When Rb₂TeSe₂ in No. 9 is calculated with DFT-PBEsol, the theoretical largest gap near EF is 0.668 eV and the theoretical ε(lowest unoccupied) − ε(highest occupied) is 0.668 eV.

When LaCu₂Al₃ in No. 191 is calculated with r²SCAN+rVV10, the mean density of states in a window of roughly ±0.4 eV centred on EF is 0.289 states/eV per atom.

When AuInO₂ in No. 166 is calculated with DFT (r2SCAN) (remark: doubtful: the gap is so narrow that the bands may be inverted), the hole effective mass (harmonic mean over directions) is 0.513 m_e.

When Cd6Hg12Zn3Te20I in Cm is calculated with DFT (r2SCAN), the unit-cell parameter a is 8.030 Å, the lattice parameter b is 13.91 Å and the lattice parameter c is 26.39 Å.

When tin on the titanium site in ordered Zr₀.₅Ti₀.₅Te₂ in No. 10 (substituted fraction x = 1/4) is calculated with rVV10, the mean density of states in a window of roughly ±0.4 eV centred on EF is 0.432 states/eV per atom.

We ran vdW-DF-cx on the (11-20) surface of V3AgS6 in R-3 (5.5 Å film) and found that its WF is 5.4 eV.

We ran vdW-DF-cx on Ta₂CrS₆ in No. 162 and found that its mean density of states in a window of roughly ±0.4 eV centred on EF is 0.365 states/eV per atom, its spin polarization near the Fermi level is -34.54 % and its largest local spin magnetic moment μ_spin is 2.434 μB.

We ran hybrid DFT (HSE06) on In₅Sn₂Bi₅ in No. 12 and found that its mean density of states in a window of roughly ±0.4 eV centred on EF is 0.451 states/eV per atom.

When Ta3Re3S11Cl in P-1 (far pair) is calculated with r²SCAN+rVV10, the mean density of states in a window of roughly ±0.4 eV centred on EF is 0.229 states/eV per atom.

When Nb₄Fe₂NiPtSn₄ in No. 82 is calculated with hybrid DFT (HSE06), the shear modulus (VRH average) is 78.22 GPa, the Young's modulus (Voigt–Reuss–Hill average) is 204.2 GPa, the enthalpy of mixing ΔH_mix from the I-42d end members Nb₂FePtSn₂ and Nb₂FeNiSn₂ is 6.357 meV per atom, the Voigt-Reuss-Hill Poisson ratio ν_VRH is 0.305, the polycrystalline longitudinal elastic wave velocity vl is 5.471 km s⁻¹ and the transverse elastic wave velocity in the polycrystal is 2.895 km s⁻¹.

We ran DFT-PBEsol on the (001) surface of zirconium(IV) telluride in No. 12 (thickness t = 14.5 Å) and found that its mean density of states in a window of roughly ±0.2 eV centred on EF is 0.391 states/eV per atom.

We ran DFT-PBEsol on the (11-20) surface of CoCu₃Al₆ in No. 156 (thickness t = 4.1 Å) and found that its mean density of states in a window of roughly ±0.2 eV centred on EF is 0.571 states/eV per atom.

When the (10-10) surface of Ta₂CoAl₃ in No. 194 (thickness t = 8.8 Å) is calculated with hybrid DFT (HSE06) (remark: doubtful), the WF is 4.0 eV.

We ran HSEsol on the (100) surface of WZnAl₂ in No. 119 (thickness t = 3.7 Å) and found that its theoretical energy band gap is 0.0 eV.

We ran DFT-PBEsol on a neutral fluorine monovacancy (site 2 of 2) in lithium hexafluoroplumbate(IV) in No. 146 (supercell size: 36 atoms, reference: pure elements) and found that its E_form is 2.7 eV.

We ran r²SCAN+rVV10 on strontium on the calcium site in CaMnF₆ in No. 149 (substituted fraction x = 1/6) and found that its net spin magnetisation per cell is 18 μB and its largest local spin magnetic moment μ_spin is 2.560 μB.